r²SCAN predicts that ScPtGa (Pnma) (remark: not checked against measurements) has an electron-phonon coupling parameter of 0.499, an a-axis transport EPC constant of 0.607, an electron–phonon transport coupling parameter λ_tr for current along b of 0.493, a transport electron-phonon coupling constant λ_tr along c of 0.489 and a logarithmically averaged phonon energy ħω_log of 10.5 meV.